DFT results

Formula & Case & Functional & Remark & Transition level above valence band of amorphous ZrO2 (+2/+1) [eV] & Transition level below conduction band of amorphous ZrO2 (+2/+1) [eV] & Transition level above valence band of amorphous Al2O3 (+2/+1) [eV] & Transition level below conduction band of amorphous Al2O3 (+2/+1) [eV] \\
\hline
vacant O site near the boundary between non-crystalline ZrO2 and non-crystalline Al2O3 & 5.4 Å into the amorphous ZrO2 from interface 1, at a site bonded to 3 Zr & HSE06 & one site in one model; a metastable level; the glass itself may hold the carrier; a lower structure may be missing; this method missed its lab check & 4.22 & 0.85 & 4.24 & 1.20 \\